Computed values

The band of the O-H stretch of OH bonded to Si (one mode per cell) at the reacting site after the step O-HfI3* + H2O → O-HfI2(OH)* + HI (earlier: HfI4 binds at O-H and loses I as HI) on hydroxylated α-cristobalite SiO2(101) (single silanols, 4.9 OH/nm²) (1.6 nm² supercell) was studied in DFT (PBEsol) (remark: the product may have lower forms), where its mean bond length ⟨r⟩ of the stretching bonds equals 0.977 Å.